DFT results

ZrAg2In [Fm-3m], (110) surface, 9.5 Å film by r2SCAN+SOC -> work function 4.50 eV
Ag2PO4 [Fddd] by PBEsol (remark: without LO-TO splitting) -> highest zone-center phonon frequency 970 cm⁻¹
VNa2KSe4 [I-42m], (100) surface, 3.7 Å film by r2SCAN -> ionization potential 5.60 eV
Sn2In3PtY3, (10-10) film, about 13 Å thick (on the ordered crystal's own axes), with Si for the outermost Sn by PBEsol -> work function 3.32 eV